Calculated properties

[r²SCAN] ScPt5In2 (I4/mmm), +1.5% biaxial strain in the (001) plane, other dimensions held: average nearest-neighbor distance ⟨d_NN⟩ = 2.832 Å, shortest In–X distance (X in the first shell) = 2.820 Å, longest In–neighbour distance in the first coordination sphere = 2.974 Å
[r²SCAN] Gd₃S₂F₄ (I4/mmm), uniaxially strained by -3% along [001]: DOS spin polarization near E_F = -92.27 %, maximum spin magnetic moment on a single atom = 6.681 μ_B
[MACE-MPA-0 (machine-learned potential)] TiCrPd4 (C2/m) (remark: not the ground state): minimum optical phonon frequency ω_min at the Γ point (imaginary modes negative) = 81.94 1/cm
[r²SCAN] intermetallic Co₄Cu (R3̄m): mean atomic volume = 11 A^3/atom
[PBEsol] ordered HgSe₀.₅Te₀.₅ (I2₁2₁2₁): formation energy = -0.2 eV atom⁻¹
[PBEsol] intermetallic Mn₂Ag₃ (I4/mmm) (remark: not the ground state): DOS near E_F (about ±0.2 eV) = 0.534 states/eV per atom, DOS spin polarization near E_F = -41.52 %, maximum spin magnetic moment on a single atom = 3.827 μ_B
[r²SCAN] intermetallic Zn₅MnPt₆ (Immm) (remark: not the ground state): D_calc = 15.05 g/cm^3, average nearest-neighbor distance ⟨d_NN⟩ = 2.661 Å, cell length a = 4.043 Å, unit-cell edge length b = 6.992 Å, unit-cell edge length c = 12.12 Å, average distance from the Zn site to its 12 nearest neighbors = 2.733 Å
[PET-OMat-S (machine-learned potential)] Al4N3P (R3m): formation energy = -1.0 eV atom⁻¹
[r²SCAN] Ga₄Al₂As₃Bi₃ (P3m1): D_calc = 6.018 g/cm^3, average nearest-neighbor distance ⟨d_NN⟩ = 2.546 Å, cell length a = 4.248 Å, unit-cell edge length c = 20.91 Å, average distance from the Bi site to its 4 nearest neighbors = 2.686 Å
[HSE12s] iron silicide (Fe₈Si) (I4/mmm), NM calculation: DOS near E_F (about ±0.4 eV) = 0.364 states/eV per atom
[r2SCAN+D3(BJ)] barium vanadium oxide (BaV₅O₈) (P4/m): formation energy = -2.6 eV atom⁻¹
[optPBE-vdW] Be2SnPbAs4 (I-4): DOS near E_F (about ±0.2 eV) = 0.032 states/eV per atom
[LDA] Al₃CuLiNiY₃ (P6̄2c), +1.6% (0001) biaxial strain: DOS near E_F (about ±0.4 eV) = 0.817 states/eV per atom
[r²SCAN] palladium telluride (PdTe₂) (P3̄m1), shear strain of +2.25% between the [0001] and [11̄00] directions: DOS near E_F (about ±0.2 eV) = 0.464 states/eV per atom, average Fermi velocity = 6.274 10⁵ m/s, total energy per atom referenced to zero strain = 0.532 meV atom⁻¹, shearing stress (τ) = 0.229 GPa
[LDA] titanium platinum telluride (TiPtTe₄) (P2/m): DOS near E_F (about ±0.2 eV) = 0.649 states/eV per atom
[LDA+U] CrFCl₂ (Immm): theoretical band-gap energy = 1.4 eV
[PBEsol+DMFT] Ni₂GeS₄ (Fd3̄m), -3% (001) biaxial strain: largest lasting magnetic moment of any d shell in the paramagnetic regime = 0.511 μ_B, largest instantaneous d-shell magnetic moment = 1.163 μ_B, quasiparticle mass enhancement factor m*/m_b = 1.957
[PBEsol] FeSi-type CrSi, +3% (110) biaxial strain (remark: doubtful: the average over energy may be far from the value at the Fermi level itself, and can even change the other way): DOS near E_F (about ±0.2 eV) = 1.126 states/eV per atom
[PBEsol] Al4SnSb2Se (I-42m): minimum optical phonon frequency ω_min at the Γ point (imaginary modes negative) = 60.38 1/cm
[PET-OMat-S (machine-learned potential)] Co3AgCu4In4 (P3m1) (remark: without LO-TO splitting): highest optical phonon frequency at Γ = 206 1/cm
[HSE06] YMg₂AsO₆ (R3), R3 ordering, 100% unlike pairs: mean atomic volume = 11 A^3/atom
[mBEEF] CaOF (C2/m), +2.4% (001) biaxial strain: average electron effective mass = 1.38 mₑ
[AM05] intermetallic BaAg₂Ga₃ (P6/mmm) (remark: doubtful: it includes the strain energy of another functional's geometry): formation energy = -0.3 eV atom⁻¹
[PBEsol+D3(BJ)] CO₂ (Pbcn) (remark: doubtful): reciprocal of the direction-averaged inverse hole effective mass = 3.650 mₑ